Simulation summary

formula; symmetry; system; theory; remark; result
a-GaZnO (Ga:Zn = 1:2); -; "Zn atom (with a share of the trapped electrons; neighbours O at 1.89 and 1.99 Å; nearest metal Zn at 2.41 Å; 4.13 Å from the defect) at interstitial H (charge -1; as a hydroxyl; nearest metals Ga at 2.4 Å, Ga at 2.6 Å, Zn at 2.6 Å, Zn at 2.8 Å and Zn at 3.0 Å)"; HSE06 ΔSCF on r2SCAN geometries; "not checked against measurements; a learned potential made the glass; metals trap two of the electrons, and in HSE06 such forms are almost never as stable as charge +1; without the cell's charged background, about 0.2 eV higher per unit of positive charge"; core-level Zn 2p binding-energy shift (relative to its element's mean in the defect-free film) 0.22 eV
amorphous indium gallium zinc oxide with an atomic ratio of In:Ga:Zn = 1:4:1; -; "Ga atom (with a share of the trapped electrons; neighbours O at 1.96, 2.05, 2.05 and 2.16 Å; nearest metal Ga at 2.88 Å; 1.78 Å from the defect) at an O vacancy (charge 0; the missing O was bonded to 1 In and 2 Ga; nearest metals Ga at 1.8 Å, In at 1.8 Å, Ga at 2.6 Å, Ga at 3.3 Å and Ga at 3.3 Å)"; HSE06 ΔSCF on r2SCAN geometries; "not checked against measurements; a learned potential made the glass"; core-level Ga 2p binding-energy shift (relative to its element's mean in the defect-free film) -0.42 eV
c-silicon; -; Au_Si-Liᵢ, total magnetic moment 1 μB for q = -1 and 0 μB for q = -2; DFT (r2SCAN); "one charge would lose its carrier to a band; such values missed their lab check"; "relaxation energy (charge -1, from the geometry of charge -2) 0.06 eV; Huang Rhys factor (charge -1, from the geometry of charge -2) 3.2; effective phonon energy (charge -1, along the -1/-2 configuration coordinate) 20 meV; relaxation energy (charge -2, from the geometry of charge -1) 0.07 eV; Huang Rhys factor (charge -2, from the geometry of charge -1) 3.7; effective phonon energy (charge -2, along the -1/-2 configuration coordinate) 20 meV"
bixbyite indium oxide; Ia3̄; Ag_In, In site type: 6 × O at mean 2.18 Å, spin polarization 0 μB at q = +2 and 1 μB at q = +1; HSE06 + one-dimensional multiphonon theory; "a lower electronic state was found; from an extrapolated curve; other routes probably dominate; depends on where the coupling is taken; such values missed their lab check badly, and real capture can be far faster"; "direct multiphonon capture cross-section at 300 K (electron capture at charge +2) 2.9e-18 cm²; direct multiphonon capture cross-section at 150 K (electron capture at charge +2) 1.5e-18 cm²; direct multiphonon capture cross-section at 450 K (electron capture at charge +2) 8.4e-18 cm²; direct multiphonon capture coefficient at 300 K (electron capture at charge +2) 7.2e-11 cm³/s; activation energy of the capture cross-section near 300 K (electron capture at charge +2) 0.06 eV"
fluorinated ZnO(101̄0) (wurtzite, rearranged, with F) following O → 2 F substitution at 3.0 sites/nm²; -; reaction O(surface) + 2 HF(g) → 2 F(surface) + H2O(g), in-plane supercell area: 1.34 nm2; rev-vdW-DF2//r2SCAN+rVV10; "not checked against measurements; a rebuilt layer, which a real surface needn't reach"; mean reaction energy (from zero up to this coverage) -0.81 eV
isolated Fe atom adsorbed on the basal plane of single-layer 1T-ZrS₂; -; -; r2SCAN+rVV10; -; "distance to the nearest S atom (at its lowest site) 2.22 Å; height above the clean surface's outermost atom (at its lowest site) 0.51 Å; Bader charge (at its lowest site) 0.61 e; magnitude of its Hirshfeld spin moment (at its lowest site) 2.57 μB"
m-hafnium oxide; -; Y_Hf-Fᵢ, charge -2, atom: O with 2 Hf at 2.00 to 2.08 Å, 1 Y at 2.25 Å, 1 F at 2.32 Å and 1 O at 2.42 Å, 2.2 Å from the defect; DFT (r2SCAN); -; "Bader charge of O (ground state) -1.29 e; change in the Bader charge of O (from the perfect crystal) 0.00 e"
amorphous In-Ga oxide (In:Ga = 1:2); -; "O atom (bonded to 2 In and 2 Ga; 3.04 Å from the defect) at an O vacancy (charge 0; the missing O was bonded to 1 In and 2 Ga; nearest metals Ga at 1.5 Å, In at 1.5 Å, Ga at 2.5 Å, Ga at 3.3 Å and In at 3.4 Å)"; DFT (r2SCAN); "such values missed their lab check; a learned potential made the glass"; "quadrupole coupling C_Q of ¹⁷O -1.43 MHz; field-gradient asymmetry η 0.25"
zinc-blende CdTe; F-43m; Re on Cd's site; hybrid DFT (HSE06); -; "distance from the Re atom to its nearest neighbour, Te (charge +2) 2.57 Å; displacement of the Re atom from the lattice site (charge +2) 0.04 Å; distance from the Re atom to its nearest neighbour, Te (charge 0) 2.75 Å; displacement of the Re atom from the lattice site (charge 0) 0.03 Å"
the aqueous cleavage of the Ge-O bond of Ge(OH)3-OSiH3 (a cluster model of SiGe's oxide) by F⁻; -; no further explicit waters, etchant at 1 mol/L, associative path; ωB97M-V/C-PCM//B3LYP-D4; "this method missed its lab check; with so few waters the separated reactants lie too high, so the etchant seems too reactive"; "Gibbs energy of the reactant complex relative to the separated reactants (25 °C) -40.7 kJ/mol; Gibbs energy of the first transition state relative to the separated reactants (Ge-F forms, 25 °C) -34.2 kJ/mol; Gibbs energy of the intermediate relative to the separated reactants (adduct, 25 °C) -79.0 kJ/mol; Gibbs energy of the second transition state relative to the separated reactants (Ge-O breaks, 25 °C) -7.9 kJ/mol; Gibbs energy of the product complex relative to the separated reactants (25 °C) -14.7 kJ/mol"
a-InZnO (In:Zn = 1:2); -; "Zn atom (bonded to 5 O; 3.75 Å from the defect) at interstitial H (charge -1; as a hydroxyl; nearest metals Zn at 2.2 Å, Zn at 2.5 Å, Zn at 2.6 Å, In at 2.8 Å and In at 2.9 Å)"; DFT (r2SCAN); "such values missed their lab check; a learned potential made the glass; it may ionize in a larger cell; metals trap two of the electrons, and in HSE06 such forms are almost never as stable as charge +1; the sign means little, as η is near 1"; "quadrupole coupling C_Q of ⁶⁷Zn -12.6 MHz; field-gradient asymmetry η 0.96"
bimolecular gas-phase exchange GeH₄ + Al(C₂H₅)₃ → GeH₃CH₂CH₃ + AlH(C₂H₅)₂; -; -; transition-state theory with Eckart tunneling on ωB97M-V//ωB97X-D3(BJ); not checked against measurements; "log10 of the rate constant in cm³ molecule⁻¹ s⁻¹ (100 °C, high-pressure limit) -29.9; log10 of the rate constant in cm³ molecule⁻¹ s⁻¹ (200 °C, high-pressure limit) -26.6; log10 of the rate constant in cm³ molecule⁻¹ s⁻¹ (300 °C, high-pressure limit) -24.4; log10 of the rate constant in cm³ molecule⁻¹ s⁻¹ (400 °C, high-pressure limit) -22.8"
single lead atom on the (100) face of tungsten; -; -; transition-state theory on RPBE with r2SCAN+rVV10's prefactor; the same calculation in r2SCAN+rVV10 missed its lab check on barriers; "rate per path of hopping in the easiest direction (25 °C) 44 s⁻¹; rate per path of hopping in the easiest direction (100 °C) 6700 s⁻¹; rate per path of hopping in the easiest direction (250 °C) 2.1e+06 s⁻¹; rate per path of hopping in the easiest direction (400 °C) 4.9e+07 s⁻¹"
MoF₆ on the unpassivated (111) face of bixbyite-phase Y₂O₃; -; coverage 0.52 per nm², reacted: split into MoF5 (on O and Y) and F (on Y), 1 Mo-F bond opened; ωB97M-V//r2SCAN+rVV10; "not checked against measurements; other products may be lower"; reactive adsorption energy from the gas (negative if exothermic) -3.88 eV
the reaction Ru(cod)(CO)3* → Ru(cyclo[CCH2CH2CHCHCH2CH2CH])(CO)3* + H* on Ru(0001) precovered with 7.5 O per nm²; -; 1.59 nm² cell, cod: 1,5-cyclooctadiene; RPBE//rev-vdW-DF2; -; "energy of the transition state relative to the gas-phase reactant 0.91 eV; energy of the transition state less that on the clean surface, both relative to the gas 1.57 eV"
V_O near the a-La₂O₃/a-SiO₂ interface; -; 2.4 Å from interface 1 in a-La₂O₃, coordinated by 3 La; hybrid DFT (HSE06); "one site in one model; a broken-symmetry spin state"; "net spin moment (charge state -2) 0.00 μB; shortest distance across the vacancy, La-La (charge state -2) 3.81 Å; largest Hirshfeld spin of one atom, on La (charge state -2) -0.20 μB"